Calculated properties

formula & symmetry & functional & Debye temperature derived from elastic moduli [K] \\
\hline
ordered Rb₀.₅Li₀.₅F & Cmcm & GGA-PBEsol & 321.6 \\
WRuCu2 & I4/mmm & GGA-PBEsol & 342.8 \\
AuAg₃CsRbSb₂ & Cm & HSE & 95.88 \\
calcium zinc telluride Ca₂ZnTe₃ & P3̄m1 & GGA-PBEsol & 163.1 \\
ordered Mg₀.₈Cd₀.₂S & I4̄m2 & GGA-PBEsol & 305.5 \\
La2H2Te2SeS & Pm & MACE-MPA-0 (machine-learned potential) & 179.6 \\
K2H2S & I4/mmm & GGA-PBEsol & 272.5 \\
SrGeN2 & I-42d & r²SCAN & 461.7 \\
Ga5NP4 & Imm2 & PET-MAD-S 1.6 (machine-learned potential) & 454.6 \\
barium gallium aluminum silicide Ba₄Ga₄Al₃Si & I4̄2m & GGA-PBEsol & 223.1 \\
Sn3Pb3S2Se4 & C2 & GGA-PBEsol & 231.2 \\
TiAgGa2 & P4/mmm & HSE & 349.9 \\
CGe₂Pb₄Si & I4̄2m & PET-MAD-S 1.6 (machine-learned potential) & 193.9 \\
intermetallic PdAg & Pmmn & GGA-PBEsol & 282.1 \\
gallium aluminum arsenide GaAl₂As₃ & Cmc2₁ & GFN1-xTB (tight binding) & 307.7 \\
ordered SrGe₂Sb₁.₅As₀.₅ & Cm & r²SCAN & 251.2 \\
Nb₃WSi₃Ge & Pm & GGA-PBEsol & 329.6 \\
intermetallic TaRhIr₂ & P4/mmm & r²SCAN & 442.1 \\
Tl2PbBr2I2 & C2/m & GGA-PBEsol & 96.28 \\
barium gallium aluminum selenide BaGaAlSe₄ & P4/nbm & GGA-PBEsol & 206.2 \\
intermetallic BaMgCu₂ & R3̄m & HSE & 198.3 \\
intermetallic Ru₃Al₅ & Amm2 & GGA-PBEsol & 489.4 \\
intermetallic Y₂ZnAl & Amm2 & PET-OMAD-S (machine-learned potential) & 293.7 \\
La₃P₂O & Immm & GGA-PBEsol & 328.3 \\